First-principles data

| crystal | system | theory | remark | result |
|---|---|---|---|---|
| initially bare Ir(111), after adsorbing 3.9 I per nm² | reaction 1/2 I2(g) → I(surface), 0.76 nm² cell | rev-vdW-DF2//r²SCAN+rVV10 | r2SCAN+rVV10 missed its lab check | coverage-averaged reaction energy, 0 → this coverage -1.87 eV; average reaction energy from 1.3 per nm² to this coverage -1.82 eV |
| Ge(100) slab with HCl uptake of 1.6 molecules per square nanometre, built from the bare p(2×2) surface with buckled dimers | reaction HCl(g) → HCl(surface, split or whole), cell area 1.28 nm² | RPBE//r²SCAN+rVV10 | r2SCAN+rVV10 missed its lab check on metals | coverage-averaged reaction energy, 0 → this coverage -1.30 eV; average reaction energy from 0.8 per nm² to this coverage -1.31 eV |
| initially bare monoclinic HfO2(-111), after adsorbing 10.7 HBr per nm² | reaction HBr(g) → HBr(surface, split or whole), 1.31 nm² cell | HSE06//r²SCAN+rVV10 | not checked against measurements; a rebuilt layer, which a real surface needn't reach | coverage-averaged reaction energy, 0 → this coverage -0.73 eV; average reaction energy from 6.9 per nm² to this coverage -0.04 eV |
| reconstructed clean β-Ga$_2$O$_3$(010) surface after replacement of 0.7 O atoms per nm² with 2 Cl each | reaction O(surface) + Cl2(g) → 2 Cl(surface) + 1/2 O2(g), cell area 1.37 nm² | r²SCAN+rVV10 | not checked against measurements; a rebuilt layer, which a real surface needn't reach | coverage-averaged reaction energy, 0 → this coverage -2.46 eV |